Calculated properties

Formula	Symmetry	Functional	ΘD (elastic) [K]
Y2Ni2Cu	No. 71	DFT (r2SCAN)	255.4